We ran DFT-PBEsol on Au4NF [P-43m, #215] (at 5 GPa) (remark: doubtful) and found that its lattice constant a is 4.733 Å, its mean distance to the nearest neighbour is 1.992 Å and its shortest distance from Au to its first shell of neighbours is 1.963 Å.

When Ca3PbF8 [Cmmm, #65] (biaxial ε∥ = -1.5%, (001) plane) is calculated with DFT-PBE, the longest distance from Pb to its first shell of neighbours is 2.522 Å and the strain normal to the (001) plane is 1.551 %.

We ran PBE+U on Rb2KNi2F7 [I4/mmm, #139] and found that its lattice constant a is 4.109 Å and its lattice constant c is 22.01 Å.

We ran DFT-PBE on HfMoN2 [P-6m2] (+3% shear strain between [11-20] and [1-100]) and found that its density of states within about 0.2 eV of the Fermi level is 0.425 states/eV per atom and its mean Fermi velocity is 4.880 10⁵ m/s.

When CuSnO2 [P4mm, #99] is calculated with PBE+D3(BJ) (remark: doubtful), the volume is 15.3 Å³ per atom.

When Al4PN3 [P-43m, #215] is calculated with AM05, the energy of formation is -0.96 eV per atom.

We ran DFT-PBE on VAlO3 [R3c, #161] (nonmagnetic calculation) and found that its density of states within about 0.2 eV of the Fermi level is 0.987 states/eV per atom.

We ran MACE-MPA-0 (machine-learned potential) on YAlO3 [R32] and found that its shear modulus (Hill average) is 75.18 GPa, its Young's modulus (Hill average) is 197.1 GPa, its elastic constant C11 is 305.6 GPa, its elastic constant C12 is 140.6 GPa, its elastic constant C13 is 114.1 GPa and its elastic constant C33 is 234.0 GPa.